DFT results

rev-vdW-DF2 gives the band of the antisymmetric deformation of CH3 bonded to N (the lower in wavenumber of 2 such; 2 modes per cell) at the reacting site before the step NMe2* + H* → HNMe2 (earlier: HNMe2 dissociates at a bond to H) on Mo(110) (clean) (lateral cell size 1.1 nm²) (remark: such values missed their lab check in r2SCAN+rVV10) an intensity-weighted mean harmonic frequency of 1339 cm⁻¹.

rev-vdW-DF2 predicts that the band of the bend of SH bonded to Zn (one mode per cell) at the reacting site before the step S-H* + MoO2Cl2 → S-MoO2Cl* + HCl on H2S-covered zinc-blende ZnS(110) (one molecule per topmost Zn, degree of dissociation into SH and H equal to 1/3) (lateral cell size 1.2 nm²) has a harm. freq. of 568 cm⁻¹.

rev-vdW-DF2 gives the band of the bend of OH bonded to two Hf (the 3rd highest in wavenumber of 7 such; one mode per cell) at the reacting site after the step O-HfCl3* + H2O → O-HfCl2(OH)* + HCl (earlier: HfCl4 binds at O-H and loses Cl as HCl) on amorphous HfO2 with 6.7 OH per nm² (1.2 nm² cell) (remark: such values missed their lab check in r2SCAN+rVV10; one small patch, and a learned potential made the glass; the product may have lower forms) a harm. freq. of 906 cm⁻¹.

rev-vdW-DF2 gives the band of the bend of SiH bonded to three Rh (2 modes per cell) at the reacting site after the step SiH2Cl* → SiH2* + Cl* (earlier: SiH2Cl2 dissociates at its bond to Cl) on Rh(111) (clean) (lateral cell size 1.0 nm²) (remark: such values missed their lab check in r2SCAN+rVV10; the product may have lower forms) an intensity-weighted mean harmonic frequency of 472 cm⁻¹.

r2SCAN+rVV10 gives the band of the antisymmetric C-H stretch of CH3 bonded to N (the 2nd highest in wavenumber of 3 such; one mode per cell) at the reacting site after the step SiMe3(NMe2) → SiMe3* + NMe2* on bare (0001) facet of β-phase Si3N4 (lateral cell size 1.5 nm²) (remark: such values missed their lab check in r2SCAN+rVV10; the product may have lower forms) a harm. freq. of 3092 cm⁻¹, an anharmonic frequency (Morse estimate) of 2954 cm⁻¹ and an ω_harm (D in place of H) of 2291 cm⁻¹.

r2SCAN+rVV10 gives the band of the antisymmetric Si-O stretch of O bonded to two Si (one mode per cell) at the reacting site after the step O-H* + SiMe3(NMe2) → O-SiMe3* + HNMe2 on α-quartz SiO2(10-10) slab with vicinal silanols at 7.6 per nm² (lateral cell size 1.3 nm²) (remark: such values missed their lab check in r2SCAN+rVV10; the product may have lower forms) a harm. freq. of 1016 cm⁻¹ and an ω_harm (D in place of H) of 1019 cm⁻¹.

HSE06 at r2SCAN's lattice gives F on O's site next to Si on Y's site in cubic Y2O3 (Ia-3) (charge +2, C1 symmetry, local vibrational mode: the highest of 4, mainly a stretch of O-Si) (remark: its lab check passed, but had no case like this) a harm. freq. of 798 cm⁻¹.

r2SCAN gives a pair made of a fluorine-on-oxygen substitution and a silicon-on-indium substitution (F(O)–Si(In)) in bixbyite In2O3 (No. 206) (charge +2, C1 symmetry, local vibrational mode: the 2nd highest of 5) (remark: its lab check passed, but had no case like this) a harm. freq. of 760 cm⁻¹, a wavenumber ν̃ in the harmonic approximation (Si-30 replacing Si-28 on the defect's Si site) of 752 cm⁻¹ and a harmonic LVM frequency with one ¹⁶O located 1.70 Å from the defect Si replaced by ¹⁸O of 754 cm⁻¹.

r2SCAN predicts that a pair made of carbon on the silicon site and a vanadium-on-silicon substitution in 4H-SiC (4H polytype, charge -1, C1 symmetry, local vibrational mode: the 4th highest of 5 found about its light atoms, mostly of atoms other than the defect's C, in a phonon gap) (remark: its lab check passed, but had no case like this; the defect has a further local mode, which wasn't calculated) has a harm. freq. of 670 cm⁻¹.

r2SCAN+rVV10 predicts that the band of the bend of SiH bonded to B, two Si and Sn (2 modes per cell) at the reacting site after the step BH3(g) → BH2* + H* (at the two atoms of one dimer (bare Si and bare Sn)) on bare silicon (001) surface with a 2×1 reconstruction (lateral cell size 2.4 nm²) (remark: the product may have lower forms) has an intensity-weighted mean harmonic frequency of 614 cm⁻¹.

r2SCAN+rVV10 predicts that the band of the antisymmetric N-C stretch of CH3 bonded to N (the lower in wavenumber of 2 such; one mode per cell) at the reacting site after the step SiMe2(NMe2)2 → SiMe2(NMe2)* + NMe2* on clean α-Al2O3(0001) surface (lateral cell size 1.4 nm²) (remark: such values missed their lab check in r2SCAN+rVV10; other bonds also changed, which the equation doesn't show; the product may have lower forms) has a harm. freq. of 1035 cm⁻¹.

rev-vdW-DF2 gives the band of the Al-Cl stretch of Cl bonded to Al and Mo (mixed with the motion of the slab's own bonds; the lower in wavenumber of 2 such; 2 modes per cell) at the reacting site after the step MoCl4* → MoCl3* + Cl* (earlier: MoCl5 dissociates at its bond to Cl) on Al(111) (clean) (lateral cell size 1.1 nm²) (remark: such values missed their lab check in r2SCAN+rVV10; the product may have lower forms) an intensity-weighted mean harmonic frequency of 361 cm⁻¹.

PBEsol at r2SCAN's lattice gives a pair made of a beryllium-on-indium substitution and a nitrogen-on-phosphorus substitution (Be(In)–N(P)) in zinc-blende InP (charge +2, Cs symmetry, local vibrational mode: the 2nd highest of 9 found about its light atoms) a harmonic wavenumber for a supercell of 64 lattice sites with single-k-point sampling of 784 cm⁻¹.

rev-vdW-DF2 gives the band of the wag of SiH2 bonded to N and O (one mode per cell) at the reacting site before the step O-H* + O-SiH2(NHtBu)* → (O)2SiH2* + tBuNH2 (earlier: SiH2(NHtBu)2 binds at O-H and loses NHtBu as tBuNH2) on amorphous InGaZnO4 surface with 6.9 OH groups per nm² (lateral cell size 1.2 nm²) (remark: such values missed their lab check in r2SCAN+rVV10; one small patch, and a learned potential made the glass) a harm. freq. of 883 cm⁻¹.

HSE06 at r2SCAN's lattice predicts that the hydrogen interstitial (H(i)) in zinc-blende BAs (charge +1, Cs symmetry, local vibrational mode: the highest of 3, an asymmetric B-H-As stretch) (remark: rough, as the stretch pulls hard on its neighbours) has a harmonic wavenumber for a supercell of 64 lattice sites with single-k-point sampling of 2248 cm⁻¹.

rev-vdW-DF2 predicts that the band of the C-C stretch of CH3 bonded to C (mixed with the C-C stretch of C bonded to three C and Ru; the lower in wavenumber of 2 such; one mode per cell) at the reacting site after the step Ru(dmbd)(CO)3 → Ru(dmbd)(CO)2* + CO* (dmbd = 2,3-dimethylbutadiene) on W(110) (clean) (lateral cell size 1.1 nm²) (remark: such values missed their lab check in r2SCAN+rVV10; the product may have lower forms) has a harm. freq. of 715 cm⁻¹.

RPBE gives a pair made of a carbon-on-sulfur substitution and a missing sulfur atom (C(S)–v(S)) in 2H-WS2 (2H polytype, at the measured lattice, charge -1, Cs but nearly C3v symmetry, local vibrational mode: the 3rd highest of 3) a harm. freq. of 557 cm⁻¹.

r2SCAN+rVV10 predicts that the band of the in-plane vibration of H bonded to three Ru (mixed with the up-and-down vibration of H bonded to three Ru; the higher in wavenumber of 2 such; 3 modes per cell) at the reacting site before the step SiH2* → SiH* + H* (earlier: SiH4 dissociates at its bond to H, then the fragment gives H to the face) on bare Ru(0001) (1.0 nm² cell) (remark: such values missed their lab check in r2SCAN+rVV10; one H had left the Si atom beforehand, which the equation doesn't show) has an intensity-weighted mean harmonic frequency of 759 cm⁻¹ and an ω_harm (D in place of H) of 537 cm⁻¹.

r2SCAN+rVV10 gives a gain peak (mostly the umbrella of CH3 bonded to Si) in the infrared difference spectrum (after less before, reacting groups only, field normal to the surface, 20 cm-1 line width) of the step SiMe3(NMe2) → SiMe3* + NMe2* on clean InAs(110) slab (lateral cell size 1.6 nm²) (remark: the product may have lower forms) a harm. freq. of 1255 cm⁻¹.

RPBE at r2SCAN's lattice predicts that a pair made of a magnesium-on-zirconium substitution and a nitrogen-on-oxygen substitution (Mg(Zr)–N(O)) in monoclinic ZrO2 (charge 0, at a 3-fold site of O, C1 symmetry, local vibrational mode: the only one, mainly a stretch of O-N) (remark: its lab check passed, but had no case like this) has a harm. freq. of 1033 cm⁻¹.

HSE06 at r2SCAN's lattice gives Ga on Al's site next to Si on Al's site in wurtzite AlN (P63mc) (charge -1, Cs symmetry, local vibrational mode: the only one, mainly a stretch of N-Si) a harmonic wavenumber for a supercell of 72 lattice sites with single-k-point sampling of 970 cm⁻¹.

r2SCAN gives a pair made of a beryllium-on-gallium substitution and the fluorine interstitial (Be(Ga)–F(i)) in wurtzite GaN (No. 186) (charge -1, Cs symmetry, local vibrational mode: the 4th highest of 7, in a phonon gap) (remark: its lab check passed, but had no case like this) a harm. freq. of 517 cm⁻¹ and a harmonic vibrational frequency with one ¹⁴N atom 1.81 Å from the defect's Be replaced by ¹⁵N of 515 cm⁻¹.

PBEsol predicts that the band of the symmetric C-H stretch of CH3 bonded to C (2 modes per cell) at the reacting site after the step ZnEt* → Zn* + Et* (earlier: ZnEt2 dissociates at its bond to Et) on bare Ir(111) (1.0 nm² cell) (remark: such values missed their lab check in r2SCAN+rVV10; the product may have lower forms) has an intensity-weighted mean harmonic frequency of 2850 cm⁻¹.

PBEsol gives the band of the bend of GeH bonded to three Ge (10 modes per cell) at the reacting site before the step Ge-H* + MoO2Cl2 → Ge-MoO2Cl* + HCl on H/Ge(111) at 1 ML coverage (one H atop each surface Ge) (lateral cell size 1.2 nm²) an intensity-weighted mean harmonic frequency of 540 cm⁻¹.

r2SCAN gives Al on La's site next to Sr on La's site in hexagonal La2O3 (P-3m1) (charge -1, C1 but nearly Cs symmetry, local vibrational mode: the 3rd highest of 4) (remark: its lab check passed, but had no case like this) a harm. freq. of 661 cm⁻¹.